Mg3ZnAl3Ge2 (P-62m), (10-10) surface, 5.8 Å film
functional: r²SCAN
surface energy γ: 0.9 J/m^2

SrCa2YPt (P4/mmm), neutral Y interstitial, 30-atom cell
functional: PBEsol
remark: doubtful: the cell, or its vacuum, may be too small for this result
near-Fermi-level density of states (DOS, window half-width ≈ 0.4 eV): 1.046 states/eV per atom

Ag2PbBr4 (C2/m), (010) surface, 11.2 Å film
functional: HISS
calculated band-gap energy: 3.2 eV

Ga4PdIr2Ba(11-20) slab (R-3m, rhombohedral), 4.3 Å thick film
functional: BEEF-vdW
electron work function: 3.6 eV

Ga2Mn2Si(0001) slab (P-3m1, trigonal), 10.0 Å thick film
functional: r²SCAN
near-Fermi-level density of states (DOS, window half-width ≈ 0.2 eV): 0.527 states/eV per atom
spin polarization ratio near the Fermi energy: -52.66 %
maximum local spin moment: 3.448 Bohr magnetons

scheelite-type ZrGeO4(101) slab, 4.4 Å thick film
functional: HSE06
conduction band minimum below the vacuum level: 3.1 eV

In2PdHf6 (P-62m, hexagonal)
functional: TM
near-Fermi-level density of states (DOS, window half-width ≈ 0.4 eV): 0.936 states/eV per atom

Y3Ni2Si2 (Immm), (010) surface, 6.1 Å film
functional: LDA
electron work function: 3.8 eV

BiSrCs (P4/nmm, tetragonal)
functional: PBEsol
remark: doubtful
ε(0): 13

CdCaBaPAs(110) slab (Cmc2_1, orthorhombic), 12.7 Å thick film
functional: HSE12s
calculated minimum direct band gap: 1.337 eV

RuAgKF6 (P312, trigonal), neutral native silver interstitial, 27-atom supercell, elemental reference states
functional: PBEsol
formation energy E_f: 1.4 eV

InHf2C(11-20) slab (R3m, rhombohedral), 6.6 Å thick film
functional: HSE06
calculated band-gap energy: 0.0 eV
experiment: bulk InHf2C (211 MAX phase, P63/mmc): band gap 0 eV (a metal, no gap)

ZrI2, sulfur-for-iodine substitution (site 1 of 2) in a sheet, substitution level 1/24
functional: r²SCAN
remark: doubtful
valence band maximum below the vacuum level: 4.2 eV

FeSr4SbO8 (Cmmm, orthorhombic)
functional: SCAN+rVV10
remark: not the ground state
calculated largest Eg near the Fermi energy: 1.099 eV
calculated HOMO-LUMO gap: 1.099 eV

TaTi3C2As2 (P3m1, trigonal), boron-for-carbon substitution (next to 6 Ti), substitution level 1/8
functional: r²SCAN
length of lattice vector a: 3.261 Å
cell parameter along the c axis: 11.84 Å
average distance from the dopant site to its 6 nearest neighbors: 2.235 Å
volume change per atom: 0.752 %

HgGa2Se2, (010) film, about 9 Å thick ({11-20} on the underlying hexagonal axes), with Te for the outermost Se
functional: HSE06
calculated minimum direct band gap: 1.176 eV